Formula & Symmetry & System & Functional & Total energy per atom referenced to zero strain [meV per atom] & Stress along the uniaxial loading direction (positive for tension) [GPa] \\
\hline
B2NP & I-42d & ε_[100] = +2%, uniaxial & DFT (r2SCAN) & 4.872 & 9.375 \\